{"compound": "SnOSe", "space_group": "Cm, No. 8", "method": "GGA-PBEsol", "⟨d⟩ from the O site to its 3 NNs [angstrom]": 2.164}
{"compound": "TaMoO4", "space_group": "Pm, No. 6", "method": "rev-vdW-DF2", "⟨d⟩ from the O site to its 3 NNs [angstrom]": 2.058}